Simulation summary

Calculations on Hf₃Se (space group Cmcm) with r²SCAN yield an ε2^inter(0.5 eV) of 51, an ε2^inter(0.75 eV) of 31, an ε2^inter(1 eV) of 33, an ε2^inter(1.25 eV) of 28, an ε2^inter(1.5 eV) of 24 and an ε2^inter(2 eV) of 26.